Calculated properties

1. methylated amorphous SiO₂ with 2.8 Si-CH₃/nm² and 1.4 OH/nm² (model of SiOCH), reaction O-H* + GeCl4 → O-GeCl3* + HCl, in-plane cell area 1.45 nm², pressure of the gas 10 Pa: transition-state theory on HSE06-D3(BJ)//r²SCAN+rVV10 (remark: not checked against measurements; one patch of a glass that a learned potential made; the slab may have a lower form) Arrhenius activation energy of desorption of the gaseous product (250 °C) 0.23 eV, log10 of the rate constant of desorption of the gaseous product in s⁻¹ (250 °C) 12.1